{"compound": "SiF3/Rh(111) adsorption system", "method": "r2SCAN+rVV10//rev-vdW-DF2", "remark": "the same calculation in rev-vdW-DF2 missed its lab check; the slab's lower magnetic state isn't used", "formation energy (against HF(g), SiH4(g) and H2(g)) [eV]": -5.43}
{"compound": "OH-terminated m-HfO2(-111) (terminal OH: 2.3 nm⁻², bridging OH: 2.3 nm⁻²)", "system": "C atom (in C5H9O2; bonded to 2 O and C) of reacted tBuCOOH (split into C5H9O2 (on Hf) and H (on O)), coverage 0.76 per nm²", "method": "r2SCAN ΔSCF on r2SCAN+rVV10 geometries", "remark": "not checked against measurements; other products may be lower; less sure, as electrons probably drifted into a level that the hole pulls down", "core-level C 1s binding-energy shift (relative to C bonded to 2 O and C in gaseous tBuCOOH) [eV]": -1.04, "final-state (screening) part of the C 1s shift (relative to C bonded to 2 O and C in gaseous tBuCOOH) [eV]": -1.74}
{"compound": "CuAu-type InGaAs2", "system": "W_{Ga} center, an ordered alloy, in its lowest form at each charge", "method": "r2SCAN meta-GGA", "remark": "not checked against measurements", "relaxation volume (charge +1, Fermi level at the valence band top) [Å³]": 4.9, "relaxation volume (charge +1, Fermi level at the conduction band bottom) [Å³]": 20.3, "slope of the formation energy with tensile biaxial strain in the (001) plane (charge +1, Fermi level at the valence band top) [meV/%]": -59, "slope of the formation energy with tensile strain under uniaxial stress along [100] of the tetragonal cell (charge +1, Fermi level at the valence band top) [meV/%]": -29}
{"compound": "gas-phase ion-pair formation e⁻ + GaCl2(NMe2) → GaCl2⁻ + NMe2⁺ + e⁻", "method": "ωB97M-V//ωB97X-D3(BJ)", "remark": "not checked against measurements; a ground state's spin is unsure; the ion is taken intact, though it has a lower isomer", "thermochemical threshold energy at 0 K [eV]": 8.84}
{"compound": "Y3Pd2", "space_group": "R-3", "system": "r2SCAN structure", "method": "r2SCAN meta-GGA", "remark": "a lower, magnetic state may exist", "product ρλ of resistivity and mean free path (constant mean free path, along a) [×10⁻¹⁶ Ω m²]": 30.6, "product ρλ of resistivity and mean free path (constant mean free path, along c) [×10⁻¹⁶ Ω m²]": 21.8, "product ρλ of resistivity and mean free path (constant mean free path, from the conductivity's mean over directions) [×10⁻¹⁶ Ω m²]": 27.0}
{"compound": "3-layer stack of InSe in AbbA CaaC AccA stacking", "system": "sites lettered from the bottom, anions in capitals", "method": "DFT-LDA", "remark": "not checked against measurements", "spacing between the facing atomic planes of layers 1 and 2 (from the bottom) [Å]": 2.868, "spacing between the facing atomic planes of layers 2 and 3 (from the bottom) [Å]": 2.948}
{"compound": "Si-Si oxidation in SiH(GeH3)(SiH3)-SiH3 (SiGe model cluster) by H2O2(aq)", "system": "3 further explicit waters, etchant at 1 mol/L, an alternative to the lowest path found, one-step oxidation", "method": "r2SCAN-D4/SMD//B3LYP-D4", "remark": "this method missed its lab check", "Gibbs energy barrier at 25 °C (largest rise from the reactants or any minimum reached first) [kJ/mol]": 89.2}
{"compound": "pristine Cu(111)", "system": "WCl5 adsorbed, 0.88 nm² cell", "method": "r2SCAN+rVV10", "shortest distance from the molecule's W to the surface's Cu [Å]": 2.53, "shortest distance from the molecule's Cl to the surface's Cu [Å]": 2.35, "elongation of the molecule's most stretched W-Cl bond on adsorption [%]": 13, "net Bader charge of the adsorbed molecule [e]": -1.04}
{"compound": "GaN (P63mc) at a doping level of 2.7×10²¹ cm⁻³ (6.25% substitution of N by Ge)", "system": "periodic array of neutral dopants, at the undoped r2SCAN lattice, no spin-orbit coupling", "method": "LAK on r2SCAN geometries", "remark": "not checked against measurements; the valence band edge is ill-defined", "theoretical mean energy of the majority-spin Ge p level in the gap (above the valence band edge) [eV]": 0.86, "theoretical bottom of the majority-spin Ge p level in the gap (above the valence band edge) [eV]": -0.48, "theoretical top of the majority-spin Ge p level in the gap (above the valence band edge) [eV]": 1.93, "filling of the majority-spin Ge p level in the gap [%]": 92, "share on Ge of the majority-spin Ge p level in the gap [%]": 31}
{"compound": "amorphous In-Ga-Zn oxide (In:Ga:Zn = 5:1:6)", "system": "O atom (bonded to 1 In and 3 Zn; 3.26 Å from the defect) at an O vacancy holding one H (charge -1; as H on metal; the missing O was bonded to 1 In, 1 Ga and 1 Zn; nearest metals In at 1.7 Å, In at 2.0 Å, In at 2.3 Å, Zn at 2.3 Å and Zn at 3.7 Å)", "method": "r2SCAN meta-GGA", "remark": "not checked against measurements; a learned potential made the glass; the structure isn't a minimum in HSE06; metals trap two of the electrons, and in HSE06 such forms are almost never as stable as charge +1; without the cell's charged background, about 0.2 eV higher per unit of positive charge; with the core hole its sign may differ", "initial-state O 1s binding-energy shift (relative to its element's mean in the defect-free film) [eV]": 0.04, "initial-state O 1s binding-energy shift (relative to the same atom without the defect) [eV]": -0.19}
{"compound": "Co_3 on clean TiN(100)", "system": "lowest heaped or upright form", "method": "r2SCAN+rVV10", "shortest Co-Co distance within the cluster [Å]": 2.24, "shortest distance to a surface N atom [Å]": 1.81, "net Bader charge on the cluster [e]": -0.20, "net Hirshfeld spin moment on the cluster [μB]": 4.9, "adhesion energy against the free cluster frozen in this shape (positive if bound) [eV]": 4.65}
{"compound": "hydroxylated β-Ga2O3(010), with 5.8 terminal OH and 5.8 bridging OH per nm², after adsorbing 1.5 HF per nm²", "system": "1.37 nm² cell", "method": "RPBE//r2SCAN+rVV10", "shift of the vacuum level from the unmodified surface (against the potential deep in the slab) [eV]": 0.26}
{"compound": "gas-phase ion-pair formation e⁻ + InBr3(py) → InBr2(py)⁺ + Br⁻ + e⁻", "system": "py: pyridine", "method": "r2SCAN-D4//ωB97X-D3(BJ)", "remark": "not checked against measurements", "thermochemical threshold energy at 0 K [eV]": 6.52}
{"compound": "GaAs", "space_group": "F-43m", "system": "primary As recoil, bonded to 4 Ga, 144-atom cell at 0 K, kicked about 3° off [111], 68° from pointing at a bonded neighbour, on a line that passes 2.1 Å from the Ga atom 4.2 Å ahead, one trajectory after a recoil of 11.9 eV", "method": "r2SCAN molecular dynamics", "time of the highest potential energy [fs]": 170.1, "distance of the struck atom from its site (at the highest potential energy) [Å]": 3.91, "closest As-As approach in the cell [Å]": 2.34, "closest As-Ga approach in the cell [Å]": 2.22, "closest Ga-Ga approach in the cell [Å]": 2.43}
{"compound": "the reaction CH2OH* → HCHO* + H* on W(110)", "method": "harmonic transition-state theory on r2SCAN+rVV10//rev-vdW-DF2", "remark": "the same calculation in rev-vdW-DF2 missed its lab check on barriers", "log10 of the forward rate constant in s⁻¹ (200 °C)": 8.9, "log10 of the forward rate constant in s⁻¹ (300 °C)": 9.7, "log10 of the forward rate constant in s⁻¹ (400 °C)": 10.2, "log10 of the backward rate constant in s⁻¹ (300 °C, per site at unit coverages)": -3.8}
{"compound": "diamond cubic Si", "system": "nearest-neighbor As_{Si}–C_{Si} pair, net spin 1 μB at charge 0 and 0 μB at charge -1", "method": "HSE06 hybrid DFT", "remark": "the pair isn't bound at some charges", "mass-weighted displacement ΔQ between the charge states (0/-1) [amu^½ Å]": 1.15, "largest displacement of an atom between the charge states (0/-1) [Å]": 0.17}
{"compound": "bare Ir(111)", "system": "C atom (bonded to 3 H and Pt; C-Pt 2.05 Å) of intact adsorbed Pt(MeCp)Me3, coverage 0.98 per nm²", "method": "RPBE ΔSCF on r2SCAN+rVV10 geometries", "remark": "not checked against measurements; a charge-transfer final state, so the main line may lie higher", "core-level C 1s binding-energy shift (relative to C bonded to 3 H and Pt in gaseous Pt(MeCp)Me3, after adding the adsorbate-free surface's work function) [eV]": 0.18}
{"compound": "α-quartz SiO2(0001) with 9.7 geminal silanols per nm²", "system": "etch step (*O)2SiF2 + FNO(g) → (*O)SiF3 + *ONO (FNO breaking the Si-O back bond), 1.44 nm² cell", "method": "rev-vdW-DF2//r2SCAN+rVV10", "remark": "not checked against measurements", "adsorption energy before reaction (negative if bound) [eV]": -0.39, "reaction energy (from the separated reactants to the product) [eV]": 0.54, "reaction energy (from the separated reactants to the product, at the best site found) [eV]": 0.47}
{"compound": "amorphous In-Ga-Zn oxide (In:Ga:Zn = 5:1:3)", "system": "O atom (bonded to 2 In, 1 Ga and 1 Zn; 3.73 Å from the defect) at an O vacancy (charge +2; the missing O was bonded to 3 In; nearest metals In at 2.1 Å, In at 2.4 Å, In at 2.5 Å, Ga at 3.1 Å and Zn at 3.5 Å)", "method": "HSE06 on r2SCAN geometries", "remark": "such values missed their lab check; a learned potential made the glass", "quadrupole coupling C_Q of ¹⁷O [MHz]": -2.25}
{"compound": "Sc3Ni4Ge4", "space_group": "Immm", "system": "r2SCAN structure, axes a < b < c", "method": "LAK", "mean Fermi velocity [×10⁵ m/s]": 3.46}
{"compound": "Pd", "space_group": "Fm-3m", "system": "foreign In atom on the (111) crystal face, unreconstructed, with the B step (close-packed, with a triangular microfacet), on the vicinal (332) surface with terraces 12.7 Å wide, one In per 8.2 Å of step", "method": "r2SCAN+rVV10 on rescaled PBEsol geometries", "remark": "not checked against measurements; run without spin, though the metal is nearly magnetic", "binding energy to the step (from its best terrace site to its best step site, positive if it gathers at steps) [eV]": 0.06, "change in the step energy per length (on moving the In from the terrace to the step) [meV/Å]": -7, "log10 of the ratio of its best step site's occupancy to its best terrace site's (dilute Boltzmann estimate at 25 °C)": 1.0, "log10 of the ratio of its best step site's occupancy to its best terrace site's (dilute Boltzmann estimate at 200 °C)": 0.7, "log10 of the ratio of its best step site's occupancy to its best terrace site's (dilute Boltzmann estimate at 400 °C)": 0.5}
{"compound": "gaseous MoMeF", "system": "name: fluoro(methyl)molybdenum", "method": "ωB97M-V//ωB97X-D3(BJ)", "remark": "a ground state's spin is unsure", "Mo 4d share of the extra electron's orbital in the relaxed anion [%]": 73, "Mo 5s share of the extra electron's orbital in the relaxed anion [%]": 17, "F 2p share of the extra electron's orbital in the relaxed anion [%]": 5, "root-mean-square radius of the extra electron's orbital in the relaxed anion [Å]": 1.5}
{"compound": "HfO2 (polar orthorhombic Pca2₁) doped with Mg on 3.12% of the cation sublattice and charge-balanced by vacancies on 1.56% of O sites", "system": "(001) film at +1% biaxial strain, one quasi-random Hf31MgO63 cell", "method": "HSE06 on r2SCAN+rVV10 geometries", "remark": "not checked against measurements", "theoretical band gap (counting any defect levels) [eV]": 5.3}
{"compound": "amorphous InGaZnO4 of low density (5.24 g/cm³)", "system": "O atom (bonded to 3 In and 1 Ga; 2.68 Å from the defect) at an O vacancy holding two H (charge +2; as one H on metal and a hydroxyl; the missing O was bonded to 2 In and 1 Ga; nearest metals Ga at 1.8 Å, In at 2.3 Å, In at 2.4 Å, Ga at 3.2 Å and In at 3.4 Å)", "method": "LAK on r2SCAN geometries", "remark": "such values missed their lab check; a learned potential made the glass", "quadrupole coupling C_Q of ¹⁷O [MHz]": 2.37}